First-principles data

| Formula | Symmetry | Functional | Remark | net magnetization [μB/atom] | experiment |
|---|---|---|---|---|---|
| SrLu$_2$ZnO$_5$ | P3m1 | HSEsol | - | 0.00 | - |
| Fe$_2$O$_3$ (iron(III) oxide) | P$\bar{3}$1c | r²SCAN | the magnetic order is undecided | 1.00 | Fe2O3 (γ, spinel, Fd-3m): saturation moment per atom 0.46 μB |
| Li2HgO2 | I4/mmm | HSE | - | 0.00 | - |
| ScAsO$_4$ (scandium arsenate) | P2/c | r²SCAN | - | 0.00 | - |
| SiB3 | Cmmm | r²SCAN | - | 0.00 | - |
| CaHfNi$_2$Sb$_2$ | R3m | r²SCAN | - | 0.00 | - |
| CrOF | Pmmn | r2SCAN+rVV10 | - | 0.00 | - |
| La$_4$Eu$_3$Rh$_4$Te$_5$ | R$\bar{3}$m | GGA-PBE | - | 0.43 | - |
| PbHgF3 | C2/m | HSE | - | 0.00 | - |
| 4H-cadmium(II) bromide | - | r2SCAN+D4 | - | 0.00 | - |
| SrThN$_2$ | R$\bar{3}$m | r2SCAN+rVV10 | - | 0.00 | - |
| spinel cadmium thioaluminate | Fd$\bar{3}$m | r2SCANh | - | 0.00 | - |
| RbCuC2 | P42/mmc | HSE | - | 0.00 | - |
| NpPd$_2$Ge$_2$ | P4/nmm | GGA-PBEsol | - | 0.00 | - |
| GaCl3 | C2/m | rev-vdW-DF2 | - | 0.00 | - |
| Ag$_3$PSe$_4$ | Pmn2$_1$ | r²SCAN | - | 0.00 | - |
| TlCaCl$_3$ (thallium calcium chloride) | Cmcm | r2SCAN+rVV10 | - | 0.00 | - |
| Rh$_{12}$Te$_5$ | I4/m | r²SCAN | - | 0.00 | - |
| elpasolite Cs$_2$NaInF$_6$ | - | r²SCAN | - | 0.00 | - |
| Ta3Ni4Bi2 | I4/mmm | r²SCAN | - | 0.00 | - |
| RuP$_3$ | P$\bar{1}$ | HSE | - | 0.00 | - |
| CsMgPdF$_5$ | Imma | r²SCAN | - | 0.00 | - |
| La3Ni3SiP2 | Cmcm | GGA-PBE | - | 0.00 | - |
| Tl$_5$Ag$_9$Se$_6$ | P312 | GGA-PBE | - | 0.00 | - |
| Ti$_6$CuZn$_2$ | I4/mmm | GGA-PBEsol | - | 0.00 | - |
| monoclinic Cs2CuB2O5 | Cc, No. 9 | r2SCAN+rVV10 | - | 0.00 | - |
| KHgBr$_3$ | P2$_1$3 | r²SCAN | - | 0.00 | - |
| Na4Mo3S8 | R3m | DFT-LDA | - | 0.00 | - |
| YFe$_4$B$_4$ | P4$_2$/n | r²SCAN | - | 0.00 | - |
| HoRuGe | Pnma | GGA-PBE | 4f moments left out | 0.00 | - |
| Na$_5$TlO$_3$ | P3m1 | HSE | - | 0.00 | - |
| Ra$_2$Sn | Pnma | r²SCAN | - | 0.00 | - |